1. Langmuir–Hinshelwood step H2O* + Cl* → HCl* + OH* on the (110) surface of Mo precovered with 5.3 Cl per nm², cell cross-section 1.12 nm^2: rev-vdW-DF2 (remark: this method missed its lab check on clean surfaces' barriers; an adsorbed state may be short-lived; the saddle has no imaginary mode on a rigid slab; the layer rearranges into a higher form than its reference, and a lower one may exist) activation energy of the reverse reaction from the separately adsorbed products 0.22 eV
2. surface reaction HCOOH* → HCO* + OH* on Rh(111) precovered with 1.9 (Cp)/nm², cell cross-section 1.57 nm^2: rev-vdW-DF2 (remark: this method missed its lab check on clean surfaces' barriers) activation energy of the reverse reaction from the separately adsorbed products 0.48 eV
3. Rh(CH2CHCH2)(CO)2* → Rh(CH2CHCH2)(CO)* + CO* on the (110) face of RhAl, Al/Rh-terminated, with 4.0 Al(CH3) nm⁻² preadsorbed, cell cross-section 1.01 nm^2: rev-vdW-DF2 (remark: this method missed its lab check on clean surfaces' barriers) activation energy of the reverse reaction from the separately adsorbed products 0.90 eV, transition-state energy referenced to the vapour-phase reactant -2.45 eV, transition-state energy relative to that on the clean surface, both referenced to the gas phase 0.23 eV
4. dissociation of adsorbed HCOOH into COOH* and H* on Ru(10-15) bearing 2.2 trimethylenemethane per nm², 1.35 nm² cell, tmm: trimethylenemethane: r²SCAN+rVV10//rev-vdW-DF2 (remark: the same calculation in rev-vdW-DF2 missed its lab check on clean surfaces' barriers; the layer rearranges into a lower form than its reference; the layer has a lower arrangement that the search missed; the barrier may be too high, as the path starts above the reactants' lowest state; counts from the reactant's rearranged layer; the top may be too high, as its layer is in a higher form than the reactant's; the search may have missed a lower arrangement of the layer) activation energy of the reverse reaction from the separately adsorbed products 1.10 eV
5. dissociation of adsorbed Si3H8 into adsorbed SiH3SiH2 and SiH3 on the Si-terminated TaSi2(10-12) surface precovered with 11.8 silicon atoms per nm², cell cross-section 1.53 nm^2: RPBE//rev-vdW-DF2 activation energy of the reverse reaction from the separately adsorbed products 2.78 eV, transition-state energy referenced to the vapour-phase reactant 1.66 eV
6. step SiH3Cl* → SiH3* + Cl* on Cp-precovered CoSi(100) (Co/Si termination, 1.9 Cp nm⁻²), cell cross-section 1.56 nm^2: rev-vdW-DF2 (remark: this method missed its lab check on clean surfaces' barriers; the barrier may be too high, as the path starts above the reactants' lowest state) activation energy of the reverse reaction from the separately adsorbed products 0.68 eV, transition-state energy referenced to the vapour-phase reactant -1.09 eV
7. the reaction Si3H8* → SiH3SiH2* + SiH3* on Ni/Si-terminated NiSi(111) precovered with 0.6 iPr-dad per nm², 1.54 nm² cell, iPr-dad: 1,4-diisopropyl-1,4-diazabutadiene: optB88-vdW//rev-vdW-DF2 (remark: the same calculation in rev-vdW-DF2 missed its lab check on clean surfaces' barriers; a lower path, on which other bonds change too, may exist) activation energy of the reverse reaction from the separately adsorbed products 2.23 eV, transition-state energy referenced to the vapour-phase reactant 0.01 eV
8. dissociative step Si2H6* → 2 SiH3* on the Si-terminated Mo3Si(110) slab precovered to 7.4 Br nm⁻², cell cross-section 1.35 nm^2: rev-vdW-DF2 (remark: this method missed its lab check on clean surfaces' barriers; the layer rearranges into a higher form than its reference, and a lower one may exist; an adsorbed state may be short-lived; the saddle has no imaginary mode on a rigid slab; the saddle is mainly another motion than the bond's breaking) activation energy of the reverse reaction from the separately adsorbed products 2.38 eV